First-principles data

## Y4PdAg2Ga in R-3m
DFT (r2SCAN) results
plasma frequency: 4.16 eV
rms Fermi velocity: 4.97 ×10⁵ m/s
resistivity times mean free path: 14.7 ×10⁻¹⁶ Ω m²
lowest plasma frequency: 4.03 eV
highest plasma frequency: 4.22 eV
resistivity times mean free path along best axis: 14.3 ×10⁻¹⁶ Ω m²

## rhombohedral Fe8 Ga1 Hf3 in R3m
DFT (r2SCAN) results
plasma frequency: 2.66 eV
rms Fermi velocity: 2.81 ×10⁵ m/s
resistivity times mean free path: 22.7 ×10⁻¹⁶ Ω m²
lowest plasma frequency: 2.65 eV
highest plasma frequency: 2.69 eV
resistivity times mean free path along best axis: 22.4 ×10⁻¹⁶ Ω m²

## tetragonal In1 Pr2 Pt2 in P4/mbm
DFT (r2SCAN) results
plasma frequency: 4.00 eV
rms Fermi velocity: 4.77 ×10⁵ m/s
resistivity times mean free path: 16.1 ×10⁻¹⁶ Ω m²
lowest plasma frequency: 3.83 eV
highest plasma frequency: 4.33 eV
resistivity times mean free path along best axis: 15.1 ×10⁻¹⁶ Ω m²

## monoclinic Ge1 Ni6 Rh1 in C2/m
DFT (r2SCAN) results
plasma frequency: 4.49 eV
rms Fermi velocity: 2.88 ×10⁵ m/s
resistivity times mean free path: 9.66 ×10⁻¹⁶ Ω m²
lowest plasma frequency: 4.11 eV
highest plasma frequency: 4.71 eV
resistivity times mean free path along best axis: 8.89 ×10⁻¹⁶ Ω m²

## rhombohedral B1 La2 Ni1 Pt6 in R-3m
DFT (r2SCAN) results
plasma frequency: 3.08 eV
rms Fermi velocity: 4.26 ×10⁵ m/s
resistivity times mean free path: 24.5 ×10⁻¹⁶ Ω m²
lowest plasma frequency: 2.69 eV
highest plasma frequency: 3.25 eV
resistivity times mean free path along best axis: 23.4 ×10⁻¹⁶ Ω m²

## orthorhombic B14 Mg1 Y1 in Imma
DFT (r2SCAN) results
plasma frequency: 2.61 eV
rms Fermi velocity: 4.39 ×10⁵ m/s
resistivity times mean free path: 33.7 ×10⁻¹⁶ Ω m²
lowest plasma frequency: 1.83 eV
highest plasma frequency: 3.20 eV
resistivity times mean free path along best axis: 22.3 ×10⁻¹⁶ Ω m²

## Ti3Ni12Zn in P4/mmm
DFT (r2SCAN) results
plasma frequency: 2.31 eV
rms Fermi velocity: 2.69 ×10⁵ m/s
resistivity times mean free path: 30.9 ×10⁻¹⁶ Ω m²
lowest plasma frequency: 1.48 eV
highest plasma frequency: 2.63 eV
resistivity times mean free path along best axis: 23.0 ×10⁻¹⁶ Ω m²

## Y8C3Se3S in R-3m
DFT (r2SCAN) results
plasma frequency: 2.58 eV
rms Fermi velocity: 4.09 ×10⁵ m/s
resistivity times mean free path: 33.1 ×10⁻¹⁶ Ω m²
lowest plasma frequency: 2.12 eV
highest plasma frequency: 2.78 eV
resistivity times mean free path along best axis: 28.1 ×10⁻¹⁶ Ω m²

## monoclinic Ag1 Mg1 Sn2 Te4 in P2/m
r²SCAN+rVV10 results
plasma frequency: 3.10 eV
rms Fermi velocity: 7.32 ×10⁵ m/s
resistivity times mean free path: 39.1 ×10⁻¹⁶ Ω m²
lowest plasma frequency: 2.82 eV
highest plasma frequency: 3.40 eV
resistivity times mean free path along best axis: 33.6 ×10⁻¹⁶ Ω m²

## orthorhombic Cu1 Ni2 Sn1 in Pmmn
DFT (r2SCAN) results
plasma frequency: 6.10 eV
rms Fermi velocity: 6.09 ×10⁵ m/s
resistivity times mean free path: 8.76 ×10⁻¹⁶ Ω m²
lowest plasma frequency: 4.83 eV
highest plasma frequency: 6.99 eV
resistivity times mean free path along best axis: 6.78 ×10⁻¹⁶ Ω m²

## cubic Al1 Au2 Cu1 in Fm-3m
DFT (r2SCAN) results
plasma frequency: 9.00 eV
rms Fermi velocity: 13.8 ×10⁵ m/s
resistivity times mean free path: 8.41 ×10⁻¹⁶ Ω m²

## tetragonal Co1 Pd1 Zr4 in P4/mcc
DFT (r2SCAN) results
plasma frequency: 2.43 eV
rms Fermi velocity: 1.93 ×10⁵ m/s
resistivity times mean free path: 18.9 ×10⁻¹⁶ Ω m²
lowest plasma frequency: 2.42 eV
highest plasma frequency: 2.44 eV
resistivity times mean free path along best axis: 18.5 ×10⁻¹⁶ Ω m²

## rhombohedral Ni2 Rh1 Sn4 in R-3m
DFT (r2SCAN) results
plasma frequency: 5.86 eV
rms Fermi velocity: 8.24 ×10⁵ m/s
resistivity times mean free path: 12.0 ×10⁻¹⁶ Ω m²
lowest plasma frequency: 4.08 eV
highest plasma frequency: 6.58 eV
resistivity times mean free path along best axis: 9.63 ×10⁻¹⁶ Ω m²

## monoclinic In3 N3 Y4 Zr2 in C2/c
DFT (r2SCAN) results
plasma frequency: 3.33 eV
rms Fermi velocity: 4.28 ×10⁵ m/s
resistivity times mean free path: 21.8 ×10⁻¹⁶ Ω m²
lowest plasma frequency: 1.13 eV
highest plasma frequency: 4.01 eV
resistivity times mean free path along best axis: 15.4 ×10⁻¹⁶ Ω m²

## ScZrCu in Fmmm
DFT (r2SCAN) results
plasma frequency: 2.56 eV
rms Fermi velocity: 3.17 ×10⁵ m/s
resistivity times mean free path: 25.2 ×10⁻¹⁶ Ω m²
lowest plasma frequency: 2.27 eV
highest plasma frequency: 2.83 eV
resistivity times mean free path along best axis: 21.8 ×10⁻¹⁶ Ω m²

## La6Rh2PtN in R3
DFT (r2SCAN) results
plasma frequency: 1.43 eV
rms Fermi velocity: 1.62 ×10⁵ m/s
resistivity times mean free path: 41.3 ×10⁻¹⁶ Ω m²
lowest plasma frequency: 1.39 eV
highest plasma frequency: 1.45 eV
resistivity times mean free path along best axis: 40.5 ×10⁻¹⁶ Ω m²

## orthorhombic Au1 Rh6 Zn5 in Immm
DFT (r2SCAN) results
plasma frequency: 4.18 eV
rms Fermi velocity: 3.44 ×10⁵ m/s
resistivity times mean free path: 10.9 ×10⁻¹⁶ Ω m²
lowest plasma frequency: 3.71 eV
highest plasma frequency: 4.94 eV
resistivity times mean free path along best axis: 8.13 ×10⁻¹⁶ Ω m²

## tetragonal Ba1 Ge2 Sn2 in I4/mmm
DFT (r2SCAN) results
plasma frequency: 4.84 eV
rms Fermi velocity: 8.58 ×10⁵ m/s
resistivity times mean free path: 19.3 ×10⁻¹⁶ Ω m²
lowest plasma frequency: 3.30 eV
highest plasma frequency: 5.46 eV
resistivity times mean free path along best axis: 16.0 ×10⁻¹⁶ Ω m²

## tetragonal Al2 Cu4 Mn1 Sc1 in P4/mmm
DFT (r2SCAN) results
plasma frequency: 4.78 eV
rms Fermi velocity: 6.23 ×10⁵ m/s
resistivity times mean free path: 14.3 ×10⁻¹⁶ Ω m²
lowest plasma frequency: 4.29 eV
highest plasma frequency: 5.01 eV
resistivity times mean free path along best axis: 13.4 ×10⁻¹⁶ Ω m²

## Mg2InGa in Fm-3m
DFT (r2SCAN) results
plasma frequency: 7.93 eV
rms Fermi velocity: 12.3 ×10⁵ m/s
resistivity times mean free path: 10.3 ×10⁻¹⁶ Ω m²

## Zr3TiIn2 in Cmmm
DFT (r2SCAN) results
plasma frequency: 2.24 eV
rms Fermi velocity: 2.34 ×10⁵ m/s
resistivity times mean free path: 24.9 ×10⁻¹⁶ Ω m²
lowest plasma frequency: 1.98 eV
highest plasma frequency: 2.44 eV
resistivity times mean free path along best axis: 21.7 ×10⁻¹⁶ Ω m²

## YCoAl5 in P4/mmm
DFT (r2SCAN) results
plasma frequency: 4.47 eV
rms Fermi velocity: 7.13 ×10⁵ m/s
resistivity times mean free path: 18.0 ×10⁻¹⁶ Ω m²
lowest plasma frequency: 2.90 eV
highest plasma frequency: 5.08 eV
resistivity times mean free path along best axis: 14.1 ×10⁻¹⁶ Ω m²

## cubic Se8 Si1 Ta4 in F-43m
DFT (r2SCAN) results
plasma frequency: 1.47 eV
rms Fermi velocity: 1.77 ×10⁵ m/s
resistivity times mean free path: 43.4 ×10⁻¹⁶ Ω m²

## monoclinic Na4 P4 Si1 Yb2 in Cc
DFT (r2SCAN) results
plasma frequency: 0.63 eV
rms Fermi velocity: 1.18 ×10⁵ m/s
resistivity times mean free path: 304 ×10⁻¹⁶ Ω m²
lowest plasma frequency: 0.49 eV
highest plasma frequency: 0.71 eV
resistivity times mean free path along best axis: 256 ×10⁻¹⁶ Ω m²